DFT results

Y2ZrSb3 (yttrium zirconium antimonide) (I4/mmm, no. 139), (1 0 0) surface plane, t_film = 8.5 Å | LDA | average DOS within approximately ±0.2 eV of the Fermi level 0.517 states/eV per atom
MoPt2Si3 (molybdenum platinum silicide) (Pmc2_1, no. 26), iridium on the platinum site (10-fold site), 1 out of 8 | HSE06 | average DOS within approximately ±0.4 eV of the Fermi level 0.143 states/eV per atom